DFT results

Formula & Case & Method & Remark & Result \\
\hline
amorphous 5:1:6 indium-gallium-zinc oxide & O atom (neighbours Zn at 1.98 Å (which has 4 O), Zn at 1.98 Å (4 O), Zn at 2.04 Å (4 O), In at 2.09 Å (5 O); 3.14 Å from the defect) at an O vacancy holding one H (charge +1; as H on metal; the missing O was bonded to 1 In, 1 Ga and 1 Zn; nearest metals Zn at 1.8 Å, Ga at 2.0 Å, In at 2.7 Å, Zn at 3.3 Å and Zn at 3.4 Å) & LAK ΔSCF on r²SCAN geometries & not checked against measurements; a learned potential made the glass; without the cell's charged background, about 0.2 eV higher per unit of positive charge & core-level O 1s binding-energy shift (relative to its element's mean in the defect-free film) -0.01 eV \\
surface-hydroxylated m-HfO2(-111) (2.3 OH_t and 2.3 OH_br per nm²) & N atom (in C8H25N4Sn; bonded to 2 C and Sn, and to Hf of the surface; one of 2 alike) of reacted Sn(NMe2)4 (turned into C8H25N4Sn (with H from the slab, on Hf and O)), coverage 0.76 × 10¹⁴ cm⁻² & PBEsol ΔSCF on r²SCAN+rVV10 geometries & its lab check passed, but had no case like this; other products may be lower & core-level N 1s binding energy (from the vacuum level of the adsorbate-free surface, calibrated to one measured line) 403.49 eV \\
adsorbed NF3 on a fluorinated wz-ZnO (10-10) surface carrying 11.9 F atoms per nm² & coverage 0.75 per nm², reacted: split into NO (with O from the surface, unbound) and 3 × F (on Zn), 3 F-N bonds opened & ωB97M-V//r²SCAN+rVV10 & not checked against measurements; the surface is metastable, as it has a lower form; other products may be lower & reactive adsorption energy from the gas (negative if exothermic) -4.52 eV \\
reaction CH3N(CH2)NH2* + O* → CH3N(CH)NH2* + OH* on the Ru(0001) surface & - & optB88-vdW//rev-vdW-DF2 & the same calculation in rev-vdW-DF2 missed its lab check & activation barrier from the separately adsorbed reactants 1.65 eV \\